Relaxed structures from a DFT study of interstitial Ni at the Ga core of the Lomer edge dislocation in GaAs (F-43m)

They can include metastable forms and reference structures, such as a clean host or a free molecule. Learned potentials proposed many of the starting structures, and made any amorphous part.

The defect in the dipole's cell (As280Ga280Ni, charge -2), relaxed in r2SCAN:
561
Lattice="19.9079 -20.1493 -2.0116 19.9108 20.1493 1.9971 0 0 16.0337" pbc="T T T"
Ga 19.956 -18.008 -0.011
As 22.05 -16.556 -0.015
As 18.091 -16.498 -0.005
Ga 24.442 -12.292 0
Ga 20.455 -12.24 -0.005
Ga 16.549 -12.141 -0.008
Ga 12.632 -11.981 -0.006
As 26.518 -10.899 -0.005
As 18.537 -10.752 -0.006
As 22.467 -10.808 -0.003
As 10.617 -10.673 -0.006
As 14.639 -10.677 -0.007
Ga 8.628 -6.67 -0.007
Ga 12.59 -6.664 -0.004
Ga 16.497 -6.558 -0.005
Ga 20.375 -6.472 -0.006
Ga 24.393 -6.467 -0.006
Ga 28.485 -6.397 -0.008
Ga 32.558 -6.397 -0.011
As 10.606 -5.349 -0.002
As 6.719 -5.222 -0.008
As 14.5 -5.218 -0.004
As 18.357 -5.034 -0.005
As 22.326 -5.026 -0.007
As 26.37 -4.98 -0.005
As 34.671 -4.983 -0.017
As 30.521 -4.88 -0.01
Ga 9.393 -1.22 -0.015
Ga 11.83 -1.234 -0.001
Ga 1.503 -0.763 -0.033
Ga 5.548 -0.805 0.017
Ga 15.68 -0.818 -0.009
Ga 19.698 -0.738 -0.008
Ga 23.739 -0.698 -0.006
Ga 37.303 -0.702 -0.017
Ga 27.795 -0.629 -0.01
Ga 33.25 -0.63 -0.012
As 19.538 -19.414 1.993
Ga 18.315 -15.083 1.996
Ga 22.283 -15.142 2.002
As 20.353 -13.665 1.997
As 24.372 -13.748 2
As 16.484 -13.519 1.996
Ga 18.534 -9.356 1.997
Ga 22.468 -9.361 2
Ga 26.509 -9.407 1.998
Ga 10.614 -9.33 1.998
Ga 14.625 -9.329 1.997
As 8.604 -8.015 1.997
As 12.621 -8.011 1.998
As 16.578 -7.93 1.998
As 20.476 -7.898 1.998
As 24.476 -7.929 1.999
As 28.508 -7.893 1.997
Ga 10.588 -4.011 2.004
Ga 6.82 -3.863 2.001
Ga 14.375 -3.853 2
Ga 18.159 -3.619 1.998
Ga 22.136 -3.593 1.997
Ga 26.234 -3.52 1.999
Ga 34.799 -3.523 1.989
Ga 30.519 -3.376 1.994
As 8.757 -2.492 1.991
As 12.422 -2.505 2.007
As 5.037 -2.275 1.962
As 16.104 -2.21 1.998
As 20.049 -2.144 1.997
As 24.064 -2.119 1.999
As 36.966 -2.124 1.986
As 28.22 -2.014 1.994
As 32.816 -2.015 1.992
Ga 13.1 1.928 1.993
Ga 3.963 2.018 1.962
Ga 8.424 2.002 1.974
Ga 17.199 2.102 1.996
Ga 21.204 2.147 1.998
Ga 25.113 2.214 1.994
Ga 35.945 2.212 1.991
Ga 28.793 2.67 1.995
Ga 32.262 2.669 1.989
As 10.759 3.172 1.974
As 15.031 3.476 1.997
As 19.115 3.584 1.999
As 23.064 3.657 1.994
As 26.771 3.93 1.994
As 34.286 3.928 1.989
As 30.528 4.269 1.992
Ga 8.614 7.711 2.008
Ga 12.645 7.725 1.998
Ga 16.713 7.859 1.997
Ga 20.695 7.908 1.993
Ga 24.598 8.007 1.993
Ga 28.514 8.167 1.992
As 10.624 9.237 2.003
As 14.641 9.259 1.999
As 18.682 9.341 1.992
As 22.61 9.396 1.992
As 26.506 9.47 1.991
Ga 24.639 13.578 1.985
Ga 16.735 13.673 1.992
Ga 20.744 13.652 1.98
As 18.797 15.104 1.983
As 22.759 15.075 1.96
As 6.366 3.395 2.104
Ni 5.663 1.282 3.435
Ga 19.966 -18.004 3.996
As 22.061 -16.554 4.011
As 18.098 -16.497 3.998
Ga 24.444 -12.289 4.004
Ga 20.456 -12.24 4.001
Ga 16.549 -12.141 3.999
Ga 12.633 -11.981 4.002
As 26.519 -10.895 4.004
As 18.537 -10.753 4
As 22.468 -10.808 4.004
As 10.616 -10.673 4.002
As 14.639 -10.677 4.001
Ga 8.626 -6.674 4.002
Ga 12.591 -6.666 4.001
Ga 16.497 -6.558 4.001
Ga 20.375 -6.471 4.002
Ga 24.393 -6.467 4.002
Ga 28.485 -6.396 4.002
Ga 32.558 -6.397 3.999
As 10.603 -5.355 4.001
As 6.716 -5.226 4.002
As 14.499 -5.219 4.001
As 18.356 -5.034 4.002
As 22.325 -5.026 4.001
As 26.369 -4.98 4.004
As 34.671 -4.983 3.994
As 30.521 -4.88 3.999
Ga 9.336 -1.213 3.996
Ga 11.791 -1.212 3.998
Ga 1.421 -0.868 3.991
Ga 5.253 -0.943 3.994
Ga 15.669 -0.817 4.002
Ga 19.694 -0.737 4.001
Ga 23.738 -0.698 4.003
Ga 37.296 -0.702 3.992
Ga 27.794 -0.629 3.998
Ga 33.247 -0.631 3.997
As 13.473 0.534 4
As 7.87 0.724 3.962
As 17.552 0.696 4
As 21.591 0.745 4.003
As 25.613 0.837 3.999
As 35.431 0.838 3.995
As 29.28 1.333 4
As 31.769 1.332 3.993
Ga 10.668 4.66 4.01
Ga 6.455 4.923 4.034
Ga 14.849 4.913 4.004
Ga 18.894 5.006 4.002
Ga 22.842 5.066 3.998
Ga 26.683 5.301 3.998
Ga 34.379 5.3 3.993
Ga 30.531 5.568 3.996
As 8.622 6.226 4.024
As 12.682 6.231 4.008
As 16.81 6.411 4.004
As 20.81 6.49 3.998
As 24.668 6.632 3.998
As 28.521 6.833 3.996
As 32.54 6.834 3.995
Ga 10.619 10.743 4.009
Ga 14.636 10.744 4.005
Ga 18.671 10.783 3.998
Ga 22.605 10.788 3.996
Ga 26.513 10.815 3.995
As 16.664 12.217 3.999
As 20.659 12.242 3.994
As 24.56 12.215 3.994
As 12.634 12.256 4.006
Ga 18.962 16.525 3.989
Ga 22.926 16.46 3.963
As 21.048 17.95 3.954
As 3.429 0.746 4.066
As 19.551 -19.399 6
Ga 18.311 -15.084 6.003
Ga 22.263 -15.127 6.01
As 20.339 -13.653 6.009
As 24.351 -13.731 6.016
As 16.48 -13.519 6.003
Ga 18.534 -9.357 6.004
Ga 22.467 -9.361 6.008
Ga 26.507 -9.406 6.008
Ga 10.615 -9.331 6.006
Ga 14.626 -9.329 6.004
As 8.604 -8.015 6.007
As 12.621 -8.011 6.004
As 16.578 -7.93 6.004
As 20.476 -7.898 6.006
As 24.475 -7.929 6.008
As 28.507 -7.892 6.007
Ga 10.594 -4.009 5.996
Ga 6.829 -3.86 5.999
Ga 14.376 -3.853 6.001
Ga 18.161 -3.619 6.005
Ga 22.136 -3.593 6.005
Ga 26.234 -3.52 6.007
Ga 34.801 -3.522 5.999
Ga 30.52 -3.376 6.004
As 8.763 -2.488 6.006
As 12.425 -2.501 5.993
As 5.07 -2.244 6.039
As 16.106 -2.21 6.005
As 20.05 -2.144 6.005
As 24.064 -2.12 6.008
As 36.97 -2.124 5.996
As 28.22 -2.014 6.003
As 32.818 -2.015 6.002
Ga 13.068 1.919 6.009
Ga 8.282 1.987 6.011
Ga 4.08 2.114 6.033
Ga 17.187 2.101 6.005
Ga 21.2 2.147 6.006
Ga 25.111 2.214 6.003
Ga 35.95 2.213 5.998
Ga 28.793 2.67 6.004
Ga 32.264 2.669 5.997
As 10.675 3.15 6.028
As 6.277 3.482 6.036
As 15.007 3.471 6.008
As 19.106 3.583 6.007
As 23.06 3.657 6.003
As 26.77 3.929 6.003
As 34.288 3.928 5.998
As 30.529 4.269 6
Ga 8.621 7.725 6.026
Ga 12.646 7.727 6.015
Ga 16.713 7.86 6.009
Ga 20.694 7.908 6.003
Ga 24.597 8.007 6.002
Ga 28.513 8.167 6
As 10.629 9.245 6.019
As 14.641 9.26 6.012
As 18.682 9.341 6.004
As 22.609 9.397 6.002
As 26.505 9.47 6
Ga 24.631 13.582 5.999
Ga 16.735 13.675 6.006
Ga 20.749 13.66 6.002
As 18.799 15.107 6.003
As 22.761 15.094 5.999
Ga 19.951 -17.997 8.006
As 22.046 -16.56 8.009
As 18.087 -16.49 8.009
Ga 24.436 -12.283 8.019
Ga 20.449 -12.234 8.013
Ga 16.547 -12.141 8.007
Ga 12.631 -11.981 8.01
As 26.513 -10.893 8.015
As 22.462 -10.803 8.016
As 10.616 -10.673 8.01
As 14.637 -10.677 8.008
As 18.532 -10.748 8.01
Ga 8.63 -6.668 8.008
Ga 12.591 -6.664 8.005
Ga 16.497 -6.558 8.007
Ga 20.376 -6.473 8.011
Ga 24.393 -6.467 8.012
Ga 28.485 -6.396 8.011
Ga 32.559 -6.396 8.01
As 10.608 -5.347 8.002
As 6.72 -5.219 8.008
As 14.5 -5.217 8.005
As 18.358 -5.035 8.009
As 22.326 -5.027 8.01
As 26.369 -4.98 8.013
As 34.673 -4.982 8.004
As 30.522 -4.88 8.008
Ga 9.397 -1.221 8.013
Ga 11.832 -1.237 8.006
Ga 5.559 -0.801 8.011
Ga 15.679 -0.818 8.01
Ga 1.533 -0.737 8.013
Ga 19.696 -0.739 8.009
Ga 23.738 -0.698 8.011
Ga 37.312 -0.699 7.998
Ga 27.795 -0.629 8.007
Ga 33.254 -0.629 8.005
As 13.482 0.53 8.011
As 7.762 0.555 7.987
As 3.68 0.704 8.022
As 17.556 0.697 8.009
As 21.592 0.746 8.011
As 25.613 0.838 8.007
As 35.442 0.839 8.002
As 29.282 1.332 8.008
As 31.771 1.332 8.002
Ga 10.644 4.658 8.031
Ga 6.41 4.921 8.039
Ga 14.838 4.912 8.014
Ga 18.888 5.006 8.011
Ga 22.84 5.066 8.007
Ga 26.681 5.3 8.007
Ga 34.376 5.3 8.002
Ga 30.529 5.568 8.004
As 8.595 6.217 8.029
As 12.668 6.226 8.021
As 16.803 6.408 8.013
As 20.807 6.489 8.007
As 24.666 6.631 8.006
As 28.519 6.833 8.004
As 32.537 6.834 8.003
Ga 10.62 10.746 8.023
Ga 14.636 10.745 8.017
Ga 18.671 10.783 8.009
Ga 22.606 10.788 8.007
Ga 26.514 10.815 8.005
As 16.664 12.218 8.012
As 20.66 12.242 8.009
As 24.56 12.214 8.005
As 12.635 12.258 8.018
Ga 18.969 16.527 8.016
Ga 22.941 16.489 8.019
As 21.051 17.961 8.034
As 19.55 -19.401 10.009
Ga 18.306 -15.081 10.014
Ga 22.258 -15.139 10.014
As 20.339 -13.657 10.016
As 24.347 -13.741 10.021
As 16.477 -13.516 10.013
Ga 18.532 -9.354 10.014
Ga 22.467 -9.362 10.022
Ga 26.507 -9.407 10.019
Ga 10.615 -9.329 10.014
Ga 14.625 -9.328 10.012
As 8.606 -8.011 10.013
As 12.622 -8.009 10.01
As 16.576 -7.927 10.013
As 20.476 -7.898 10.017
As 24.474 -7.929 10.018
As 28.506 -7.893 10.016
Ga 10.614 -4.023 10.012
Ga 6.844 -3.857 10.013
Ga 14.388 -3.859 10.013
Ga 18.166 -3.621 10.014
Ga 22.139 -3.594 10.014
Ga 26.236 -3.519 10.016
Ga 34.81 -3.519 10.006
Ga 30.523 -3.374 10.012
As 8.791 -2.505 10.012
As 12.441 -2.51 10.013
As 5.121 -2.209 10.011
As 16.113 -2.212 10.014
As 20.053 -2.145 10.013
As 24.066 -2.119 10.016
As 36.983 -2.119 10.003
As 28.222 -2.013 10.011
As 32.824 -2.013 10.009
Ga 8.182 1.912 10.011
Ga 13.048 1.913 10.015
Ga 4.06 2.108 10.025
Ga 17.18 2.1 10.013
Ga 21.197 2.147 10.015
Ga 25.109 2.214 10.011
Ga 35.947 2.214 10.007
Ga 28.792 2.669 10.012
Ga 32.262 2.669 10.005
As 10.622 3.11 10.018
As 6.245 3.473 10.039
As 14.993 3.466 10.015
As 19.101 3.582 10.015
As 23.058 3.656 10.011
As 26.769 3.928 10.011
As 34.285 3.928 10.006
As 30.527 4.269 10.008
Ga 8.605 7.716 10.033
Ga 12.64 7.723 10.025
Ga 16.709 7.859 10.018
Ga 20.693 7.907 10.011
Ga 24.597 8.006 10.011
Ga 28.513 8.167 10.008
As 10.619 9.237 10.027
As 14.636 9.257 10.021
As 18.68 9.34 10.013
As 22.609 9.395 10.011
As 26.505 9.469 10.009
Ga 24.64 13.582 10.01
Ga 16.738 13.676 10.018
Ga 20.753 13.662 10.015
As 18.802 15.107 10.021
As 22.769 15.091 10.022
Ga 19.945 -18.001 12.014
As 22.04 -16.563 12.016
As 18.084 -16.491 12.018
Ga 24.443 -12.297 12.031
Ga 20.45 -12.237 12.02
Ga 16.546 -12.139 12.018
Ga 12.632 -11.98 12.018
As 26.514 -10.899 12.023
As 22.467 -10.811 12.026
As 10.617 -10.672 12.018
As 14.637 -10.674 12.018
As 18.533 -10.749 12.018
Ga 8.633 -6.671 12.019
Ga 12.598 -6.67 12.018
Ga 16.5 -6.559 12.019
Ga 20.377 -6.472 12.02
Ga 24.394 -6.466 12.02
Ga 28.486 -6.396 12.019
Ga 32.562 -6.396 12.015
As 10.614 -5.356 12.018
As 6.726 -5.221 12.017
As 14.504 -5.22 12.019
As 18.36 -5.036 12.019
As 22.327 -5.026 12.018
As 26.37 -4.98 12.021
As 34.677 -4.981 12.009
As 30.524 -4.879 12.016
Ga 9.399 -1.232 12.017
Ga 11.835 -1.236 12.019
Ga 5.551 -0.821 12.022
Ga 15.68 -0.819 12.018
Ga 1.532 -0.741 12.015
Ga 19.697 -0.739 12.017
Ga 23.739 -0.698 12.02
Ga 37.313 -0.697 12.007
Ga 27.795 -0.629 12.015
Ga 33.254 -0.628 12.013
As 7.748 0.532 12.018
As 13.482 0.531 12.02
As 3.673 0.693 12.015
As 17.556 0.697 12.017
As 21.592 0.746 12.019
As 25.613 0.838 12.015
As 35.441 0.839 12.011
As 29.281 1.332 12.016
As 31.77 1.332 12.01
Ga 10.621 4.63 12.025
Ga 6.404 4.908 12.049
Ga 14.83 4.909 12.019
Ga 18.886 5.005 12.019
Ga 22.839 5.064 12.015
Ga 26.681 5.3 12.015
Ga 34.375 5.301 12.01
Ga 30.529 5.568 12.012
As 8.584 6.205 12.037
As 12.653 6.212 12.022
As 16.797 6.404 12.019
As 20.805 6.487 12.014
As 24.666 6.63 12.015
As 28.519 6.833 12.012
As 32.537 6.834 12.012
Ga 10.614 10.74 12.031
Ga 14.637 10.747 12.022
Ga 18.674 10.784 12.017
Ga 22.609 10.788 12.015
Ga 26.518 10.815 12.012
As 16.666 12.217 12.019
As 20.664 12.242 12.018
As 24.564 12.213 12.013
As 12.633 12.255 12.025
Ga 22.978 16.528 12.01
Ga 18.998 16.554 12.015
As 21.088 18.001 12.009
As 19.54 -19.405 14.017
Ga 18.308 -15.085 14.025
Ga 22.261 -15.135 14.018
As 24.358 -13.757 14.038
As 20.338 -13.658 14.023
As 16.479 -13.518 14.022
Ga 18.534 -9.356 14.024
Ga 22.468 -9.362 14.027
Ga 26.508 -9.408 14.025
Ga 10.616 -9.33 14.023
Ga 14.625 -9.328 14.024
As 8.606 -8.014 14.023
As 12.622 -8.009 14.025
As 16.578 -7.929 14.024
As 20.476 -7.898 14.025
As 24.475 -7.929 14.025
As 28.507 -7.894 14.022
Ga 10.614 -4.022 14.023
Ga 6.842 -3.858 14.022
Ga 14.387 -3.858 14.024
Ga 18.166 -3.621 14.023
Ga 22.139 -3.593 14.022
Ga 26.236 -3.519 14.024
Ga 34.807 -3.52 14.014
Ga 30.523 -3.375 14.019
As 8.789 -2.506 14.021
As 12.439 -2.508 14.026
As 5.121 -2.207 14.034
As 16.114 -2.212 14.022
As 20.054 -2.145 14.022
As 24.067 -2.119 14.024
As 36.979 -2.121 14.01
As 28.222 -2.014 14.02
As 32.822 -2.014 14.017
Ga 8.182 1.898 14.033
Ga 13.05 1.913 14.025
Ga 4.043 2.096 14.014
Ga 17.182 2.1 14.022
Ga 21.197 2.146 14.023
Ga 25.11 2.214 14.019
Ga 35.944 2.214 14.016
Ga 28.791 2.669 14.021
Ga 32.261 2.669 14.014
As 10.625 3.109 14.029
As 6.236 3.452 14.048
As 14.996 3.466 14.023
As 19.102 3.582 14.023
As 23.058 3.656 14.019
As 26.769 3.929 14.019
As 34.284 3.929 14.015
As 30.526 4.269 14.017
Ga 8.599 7.7 14.047
Ga 12.643 7.727 14.018
Ga 16.71 7.857 14.02
Ga 20.694 7.906 14.018
Ga 24.599 8.006 14.018
Ga 28.515 8.166 14.016
As 10.615 9.229 14.033
As 14.639 9.259 14.021
As 18.68 9.336 14.016
As 22.61 9.393 14.017
As 26.508 9.468 14.015
Ga 24.643 13.587 14.014
Ga 16.744 13.68 14.02
Ga 20.765 13.675 14.016
As 18.81 15.115 14.014
As 22.784 15.112 14.013
As 13.487 0.529 16.028
As 3.632 0.659 15.987
As 17.559 0.696 16.025
As 21.593 0.746 16.027
As 25.614 0.838 16.023
As 35.436 0.838 16.02
As 29.281 1.333 16.025
As 31.77 1.332 16.018
Ga 10.665 4.668 16.009
Ga 14.846 4.913 16.023
Ga 18.892 5.005 16.027
Ga 22.842 5.065 16.023
Ga 26.682 5.3 16.023
Ga 34.375 5.301 16.019
Ga 30.529 5.568 16.021
As 12.68 6.235 16.018
As 16.807 6.409 16.026
As 20.809 6.488 16.023
As 24.668 6.631 16.023
As 28.52 6.833 16.021
As 32.537 6.835 16.02
Ga 10.619 10.741 16.032
Ga 14.636 10.743 16.026
Ga 18.67 10.78 16.018
Ga 22.608 10.787 16.02
Ga 26.518 10.814 16.019
As 16.664 12.216 16.021
As 20.659 12.236 16.011
As 24.564 12.211 16.015
As 12.634 12.256 16.03
Ga 18.989 16.544 16.017
Ga 22.977 16.527 16.016
As 21.074 17.985 16.003
As 7.767 0.562 16.062
Ga 6.392 4.853 16.087
As 8.582 6.184 16.053
